Computed values

We ran DFT (PBEsol) on ordered Sn0.25Si0.25Ge0.5 [Pm, #6] (under uniaxial strain of +2% in the [001] direction, other dimensions fixed) and found that its calculated E_gap is 0.0 eV.
We ran hybrid DFT (HSE06) on barium zincate [P3121, #152] and found that its calculated E_gap is 4.0 eV.
When ordered HfS0.25Se1.75 [Cm, #8] (biaxial ε∥ = +1.2%, (100) plane) is calculated with DFT (PBE), the calculated E_gap is 0.4 eV.
When W3Ru [Pm-3n, #223] is calculated with DFT (PBEsol), the E_form is 0.1 eV per atom.
We ran DFT (PBE) on TaNbO5 [Pm, #6] (under 6 GPa pressure) and found that its calculated min. direct gap is 2.735 eV.
When molybdenum is calculated with MS2, the C44 is 115.5 GPa. When Mo (Im-3m) is measured, the C44 is 110 GPa (bcc, single crystal, 298 K).
When CsMnFeF6 [Imma, #74] is calculated with PBE+U, the magnetic moment is 0.0 μ_B/atom.
When CaAu5 [F-43m] (-1% biaxial strain in the (111) plane) is calculated with CHGNet 0.3.0 (machine-learned potential), the strain energy is 0.700 meV atom⁻¹ and the mean biaxial stress (tension positive) is -0.871 GPa.